When a suspended (0001)-oriented film, 1.31 nm in thickness, of hexagonal TaSi2 [P6_222] (6-atomic-layer film with current flowing along [10-10] at 300 K) is calculated with PBEsol + non-self-consistent spin-orbit coupling on rescaled r2SCAN geometries (remark: not checked against measurements), the ballistic conductance per width (Fermi level shifted by -0.2 eV) is 8.08 G₀/nm, the ballistic conductance per width (Fermi level shifted by -0.1 eV) is 8.13 G₀/nm, the ballistic conductance per width (Fermi level shifted by +0.1 eV) is 8.66 G₀/nm and the ballistic conductance per width (Fermi level shifted by +0.2 eV) is 7.91 G₀/nm. We ran PBEsol on rescaled r2SCAN geometries on a suspended (111)-oriented film, 1.12 nm in thickness, of cubic OsAl [Pm-3m] (thickness 13 atomic layers, two Al-terminated surfaces, T = 300 K, I ∥ [10-1]) (remark: not checked against measurements) and found that its ballistic conductance per width is 11.5 G₀/nm, its ballistic conductance per cross-sectional area is 0.793 ×10¹⁵ S/m², its ratio to the bulk's ballistic conductance per area is 0.579 and its ratio to the bulk's conductivity (at the same constant relaxation time) is 0.290. When a suspended (10-10)-oriented film, 1.68 nm in thickness, of hexagonal Pd2Si [P-62m] (slab of 21 atomic planes cleaved to leave Pd 0.34 Å above the underlying Si plane on each face, conduction along [1-210] at 300 K) is calculated with PBEsol + non-self-consistent spin-orbit coupling on rescaled r2SCAN geometries (remark: not checked against measurements), the ballistic conductance per width is 5.66 G₀/nm, the ballistic conductance per cross-sectional area is 0.262 ×10¹⁵ S/m², the ratio to the bulk's ballistic conductance per area is 0.749 and the ratio to the bulk's conductivity (at the same constant relaxation time) is 0.531. When a suspended (010)-oriented film, 1.24 nm in thickness, of orthorhombic TiSi2 [Fddd] (j ∥ [100], 300 K, a < b < c setting, 18 layers of atoms, top and bottom cleaved 0.72 Å beyond the next Ti layer to expose Si, top covered with an ordered array of 4.9 F adatoms per nm²) is calculated with r²SCAN (remark: not checked against measurements), the ballistic conductance per width is 6.91 G₀/nm, the ballistic conductance per cross-sectional area is 0.433 ×10¹⁵ S/m², the ratio to the bulk's ballistic conductance per area is 0.648, the ratio to the bulk's conductivity (at the same constant relaxation time) is 0.432 and the ratio to the clean film's ballistic conductance (along the same crystal direction) is 0.749. When a suspended (001)-oriented film, 1.11 nm in thickness, of orthorhombic NiSi [Pnma] (16 atomic planes, both sides ending in Si 0.59 Å above the adjacent Ni plane as cut, ordered N overlayer adsorbed on the upper side at 5.9 atoms nm⁻², current in the [010] direction at 300 K) is calculated with PBEsol on rescaled r2SCAN geometries (remark: not checked against measurements), the ballistic conductance per width (Fermi level shifted by -0.2 eV) is 8.92 G₀/nm, the ballistic conductance per width (Fermi level shifted by -0.1 eV) is 8.87 G₀/nm, the ballistic conductance per width (Fermi level shifted by +0.1 eV) is 8.61 G₀/nm and the ballistic conductance per width (Fermi level shifted by +0.2 eV) is 7.43 G₀/nm. When a suspended (10-10)-oriented film, 1.94 nm in thickness, of hexagonal Al3Ir [P6_3/mmc] (thickness 16 atomic layers, two Al-terminated surfaces, T = 300 K, I ∥ [1-210]) is calculated with r²SCAN (remark: not checked against measurements; partly reconstructed from the ideal cut), the ballistic conductance per width (Fermi level shifted by -0.2 eV) is 11.1 G₀/nm, the ballistic conductance per width (Fermi level shifted by -0.1 eV) is 9.98 G₀/nm, the ballistic conductance per width (Fermi level shifted by +0.1 eV) is 8.83 G₀/nm and the ballistic conductance per width (Fermi level shifted by +0.2 eV) is 7.91 G₀/nm. We ran RPBE on rescaled r2SCAN geometries on a suspended (100)-oriented film, 0.69 nm in thickness, of tetragonal NbAs [I4_1md] (slab of 4 atomic layers, ordered Cl adlayer (2.4 atoms/nm²) on the top surface, 300 K, transport along [010]) (remark: not checked against measurements; a slightly lower magnetic state may exist) and found that its ballistic conductance per width is 2.98 G₀/nm, its ballistic conductance per cross-sectional area is 0.330 ×10¹⁵ S/m², its ratio to the bulk's ballistic conductance per area is 6.18 and its ratio to the bulk's conductivity (at the same constant relaxation time) is 2.87. We ran RPBE on rescaled r2SCAN geometries on a free-standing 0.21 nm thick (11-20) film of Pd2Al3 [P-3m1] (1 atomic layer, 300 K, current along [1-100]) (remark: not checked against measurements) and found that its ballistic conductance per width (Fermi level shifted by -0.2 eV) is 2.42 G₀/nm, its ballistic conductance per width (Fermi level shifted by -0.1 eV) is 2.61 G₀/nm, its ballistic conductance per width (Fermi level shifted by +0.1 eV) is 2.96 G₀/nm and its ballistic conductance per width (Fermi level shifted by +0.2 eV) is 2.84 G₀/nm. When a suspended (001)-oriented film, 0.57 nm in thickness, of tetragonal TaP [I4_1md] (4 atomic layers thick, inequivalent surfaces, Ta-terminated top covered by an ordered nitrogen overlayer at 9 atoms nm⁻², T = 300 K, current ∥ the less conductive in-plane ⟨100⟩ axis) is calculated with RPBE on rescaled r2SCAN geometries (remark: not checked against measurements), the ballistic conductance per width is 4.98 G₀/nm, the ballistic conductance per cross-sectional area is 0.672 ×10¹⁵ S/m², the ratio to the bulk's ballistic conductance per area is 13.3 and the ratio to the bulk's conductivity (at the same constant relaxation time) is 8.00. When a suspended (111)-oriented film, 0.71 nm in thickness, of cubic Ag [Fm-3m] (slab of 3 atomic layers, ordered H adlayer (6.9 atoms/nm²) on the top surface, 300 K, transport along [10-1]) is calculated with PBEsol on rescaled r2SCAN geometries (remark: not checked against measurements), the ballistic conductance per width (Fermi level shifted by -0.2 eV) is 5.02 G₀/nm, the ballistic conductance per width (Fermi level shifted by -0.1 eV) is 4.86 G₀/nm, the ballistic conductance per width (Fermi level shifted by +0.1 eV) is 4.92 G₀/nm and the ballistic conductance per width (Fermi level shifted by +0.2 eV) is 5.20 G₀/nm. When a suspended (110)-oriented film, 1.14 nm in thickness, of cubic Cu [Fm-3m] (slab of 9 atomic layers, ordered H adlayer (5.5 atoms/nm²) on the top surface, 300 K, transport along [1-10]) is calculated with PBEsol on rescaled r2SCAN geometries (remark: not checked against measurements), the ballistic conductance per width (Fermi level shifted by -0.2 eV) is 9.73 G₀/nm, the ballistic conductance per width (Fermi level shifted by -0.1 eV) is 11.1 G₀/nm, the ballistic conductance per width (Fermi level shifted by +0.1 eV) is 10.5 G₀/nm and the ballistic conductance per width (Fermi level shifted by +0.2 eV) is 10.3 G₀/nm. We ran PBEsol on rescaled r2SCAN geometries on a suspended (110)-oriented film, 0.48 nm in thickness, of cubic ScAl [Pm-3m] (2-atomic-layer film with current flowing along [1-10] at 300 K) (remark: not checked against measurements) and found that its ballistic conductance per width is 4.51 G₀/nm, its ballistic conductance per cross-sectional area is 0.739 ×10¹⁵ S/m², its ratio to the bulk's ballistic conductance per area is 1.94 and its ratio to the bulk's conductivity (at the same constant relaxation time) is 1.68. We ran PBEsol on rescaled r2SCAN geometries on a suspended (110)-oriented film, 2.94 nm in thickness, of tetragonal MoSi2 [I4/mmm] (slab of 13 atomic layers, ordered H adlayer (5.6 atoms/nm²) on the top surface, 300 K, transport along [1-1-1]) (remark: not checked against measurements) and found that its ballistic conductance per width (Fermi level shifted by -0.2 eV) is 8.98 G₀/nm, its ballistic conductance per width (Fermi level shifted by -0.1 eV) is 8.07 G₀/nm, its ballistic conductance per width (Fermi level shifted by +0.1 eV) is 8.64 G₀/nm and its ballistic conductance per width (Fermi level shifted by +0.2 eV) is 8.43 G₀/nm. We ran RPBE on rescaled r2SCAN geometries on a free-standing 1.84 nm thick (10-10) film of Cu2Al3 [P-3m1] (16 atomic layers, both faces Al-terminated, 300 K, current along [1-210]) (remark: not checked against measurements) and found that its ballistic conductance per width (Fermi level shifted by -0.2 eV) is 14.0 G₀/nm, its ballistic conductance per width (Fermi level shifted by -0.1 eV) is 13.6 G₀/nm, its ballistic conductance per width (Fermi level shifted by +0.1 eV) is 14.5 G₀/nm and its ballistic conductance per width (Fermi level shifted by +0.2 eV) is 14.5 G₀/nm. We ran PBEsol + non-self-consistent spin-orbit coupling on rescaled r2SCAN geometries on a suspended (101)-oriented film, 1.25 nm in thickness, of orthorhombic IrSi [Pnma] (slab of 18 atomic planes cleaved to leave Ir 0.21 Å above the underlying Si plane on each face, conduction along [010] at 300 K) (remark: not checked against measurements; functionals differ widely on its moments) and found that its ballistic conductance per width is 10.5 G₀/nm, its ballistic conductance per cross-sectional area is 0.654 ×10¹⁵ S/m², its ratio to the bulk's ballistic conductance per area is 0.963 and its ratio to the bulk's conductivity (at the same constant relaxation time) is 0.615. When a suspended (100)-oriented film, 0.73 nm in thickness, of cubic OsSi [Pm-3m] (thickness 5 atomic layers, two Si-terminated surfaces, T = 300 K, I ∥ [010]) is calculated with r²SCAN (remark: not checked against measurements; a lower magnetic state may have been missed; magnetic here, unlike the bulk, perhaps spuriously; functionals differ widely on its moments; another spin state competes), the ballistic conductance per width is 4.97 G₀/nm, the ballistic conductance per cross-sectional area is 0.524 ×10¹⁵ S/m², the ratio to the bulk's ballistic conductance per area is 1.21, the ratio to the bulk's conductivity (at the same constant relaxation time) is 0.429 and the share of the ballistic conductance in the majority spin channel is 34 %. When a free-standing 1.11 nm thick (110) film of TaC [Fm-3m] (7 atomic layers, 300 K, current along [001]) is calculated with RPBE on rescaled r2SCAN geometries (remark: not checked against measurements), the ballistic conductance per width (Fermi level shifted by -0.2 eV) is 10.2 G₀/nm, the ballistic conductance per width (Fermi level shifted by -0.1 eV) is 9.86 G₀/nm, the ballistic conductance per width (Fermi level shifted by +0.1 eV) is 10.6 G₀/nm and the ballistic conductance per width (Fermi level shifted by +0.2 eV) is 10.7 G₀/nm. When a free-standing 0.62 nm thick (110) film of CoSi [P213] (12 atomic layers, both faces Si-terminated and cut 0.58 Å above the next Co/Si layer, with 3.7 F atoms/nm² adsorbed in an ordered layer on the top face, 300 K, current along [001]) is calculated with r²SCAN (remark: not checked against measurements; magnetic here, unlike the bulk, perhaps spuriously; functionals differ widely on its moments; very sensitive to the Fermi level), the ballistic conductance per width is 0.818 G₀/nm, the ballistic conductance per cross-sectional area is 0.102 ×10¹⁵ S/m², the ratio to the bulk's ballistic conductance per area is 1.56, the ratio to the bulk's conductivity (at the same constant relaxation time) is 2.65, the share of the ballistic conductance in the majority spin channel is 98 % and the ratio to the clean film's ballistic conductance (along the same crystal direction) is 0.464. When a suspended (100)-oriented film, 1.06 nm in thickness, of cubic TiN [Fm-3m] (slab of 5 atomic layers, ordered H adlayer (5.6 atoms/nm²) on the top surface, 300 K, transport along [001]) is calculated with PBEsol on rescaled r2SCAN geometries (remark: not checked against measurements), the ballistic conductance per width (Fermi level shifted by -0.2 eV) is 12.4 G₀/nm, the ballistic conductance per width (Fermi level shifted by -0.1 eV) is 13.0 G₀/nm, the ballistic conductance per width (Fermi level shifted by +0.1 eV) is 14.9 G₀/nm and the ballistic conductance per width (Fermi level shifted by +0.2 eV) is 15.4 G₀/nm. We ran RPBE on rescaled r2SCAN geometries on a suspended (112)-oriented film, 1.09 nm in thickness, of tetragonal NbP [I4_1md] (10 atomic planes, asymmetric terminations, Nb-terminated upper surface with an ordered array of 3.4 H adatoms per nm², 300 K, current parallel to [1-10]) (remark: not checked against measurements; functionals differ widely on its moments) and found that its ballistic conductance per width is 2.89 G₀/nm, its ballistic conductance per cross-sectional area is 0.204 ×10¹⁵ S/m², its ratio to the bulk's ballistic conductance per area is 2.98, its ratio to the bulk's conductivity (at the same constant relaxation time) is 1.23, its share of the ballistic conductance in the majority spin channel is 52 % and its ratio to the clean film's ballistic conductance (along the same crystal direction) is 0.817. We ran PBEsol on rescaled r2SCAN geometries on a free-standing 1.21 nm thick (110) film of Rh [Fm-3m] (9 atomic layers, with 9.8 N atoms/nm² adsorbed in an ordered layer on the top face, 300 K, current along [001]) (remark: not checked against measurements; functionals differ widely on its moments) and found that its ballistic conductance per width is 17.4 G₀/nm, its ballistic conductance per cross-sectional area is 1.12 ×10¹⁵ S/m², its ratio to the bulk's ballistic conductance per area is 0.470, its ratio to the bulk's conductivity (at the same constant relaxation time) is 0.198 and its ratio to the clean film's ballistic conductance (along the same crystal direction) is 0.694. We ran PBEsol + non-self-consistent spin-orbit coupling on rescaled r2SCAN geometries on a suspended (001)-oriented film, 3.66 nm in thickness, of tetragonal Al3Zr [I4/mmm] (D0_23, 25-layer slab, both surfaces Al-terminated, cut 2.14 Å above the underlying Al/Zr layer, T = 300 K, transport along [110]) (remark: not checked against measurements) and found that its ballistic conductance per width is 21.0 G₀/nm, its ballistic conductance per cross-sectional area is 0.446 ×10¹⁵ S/m², its ratio to the bulk's ballistic conductance per area is 1.03 and its ratio to the bulk's conductivity (at the same constant relaxation time) is 0.943. When a suspended (0001)-oriented film, 2.08 nm in thickness, of trigonal Pt2Al3 [P-3m1] (slab of 20 atomic planes cleaved to leave Al 0.97 Å above the underlying Pt plane on each face, conduction along [1-100] at 300 K) is calculated with PBEsol + non-self-consistent spin-orbit coupling on rescaled r2SCAN geometries (remark: not checked against measurements), the ballistic conductance per width is 12.2 G₀/nm, the ballistic conductance per cross-sectional area is 0.457 ×10¹⁵ S/m², the ratio to the bulk's ballistic conductance per area is 0.963 and the ratio to the bulk's conductivity (at the same constant relaxation time) is 0.928. When a suspended (0001)-oriented film, 1.28 nm in thickness, of hexagonal WC [P-6m2] (9 atomic layers, W-terminated on both sides, ordered H adlayer of 6.8 atoms/nm² on the top surface, T = 300 K, transport along [11-20]) is calculated with PBEsol on rescaled r2SCAN geometries (remark: not checked against measurements), the ballistic conductance per width (Fermi level shifted by -0.2 eV) is 6.89 G₀/nm, the ballistic conductance per width (Fermi level shifted by -0.1 eV) is 6.95 G₀/nm, the ballistic conductance per width (Fermi level shifted by +0.1 eV) is 7.25 G₀/nm and the ballistic conductance per width (Fermi level shifted by +0.2 eV) is 7.60 G₀/nm. We ran RPBE on rescaled r2SCAN geometries on a suspended (111)-oriented film, 0.65 nm in thickness, of cubic Al2Sc [Fd-3m] (slab of 5 atomic planes cleaved to leave Al 1.64 Å above the underlying Sc plane on each face, conduction along [10-1] at 300 K) (remark: not checked against measurements; very sensitive to the Fermi level) and found that its ballistic conductance per width is 3.77 G₀/nm, its ballistic conductance per cross-sectional area is 0.441 ×10¹⁵ S/m², its ratio to the bulk's ballistic conductance per area is 0.828 and its ratio to the bulk's conductivity (at the same constant relaxation time) is 0.705. We ran RPBE on rescaled r2SCAN geometries on a suspended (010)-oriented film, 0.97 nm in thickness, of orthorhombic HfSi2 [Cmcm] (slab of 6 atomic planes cleaved to leave Si 2.10 Å above the underlying Hf plane on each face, conduction along [001] at 300 K) (remark: not checked against measurements) and found that its ballistic conductance per width is 10.0 G₀/nm, its ballistic conductance per cross-sectional area is 0.793 ×10¹⁵ S/m², its ratio to the bulk's ballistic conductance per area is 1.85 and its ratio to the bulk's conductivity (at the same constant relaxation time) is 1.41. We ran r²SCAN on a suspended (0001)-oriented film, 1.16 nm in thickness, of hexagonal Ti [P6_3/mmc] (5-atomic-layer film with current flowing along [11-20] at 300 K) (remark: not checked against measurements; magnetic here, unlike the bulk, perhaps spuriously; functionals differ widely on its moments) and found that its ballistic conductance per width (Fermi level shifted by -0.2 eV) is 7.17 G₀/nm, its ballistic conductance per width (Fermi level shifted by -0.1 eV) is 7.27 G₀/nm, its ballistic conductance per width (Fermi level shifted by +0.1 eV) is 8.69 G₀/nm and its ballistic conductance per width (Fermi level shifted by +0.2 eV) is 11.6 G₀/nm.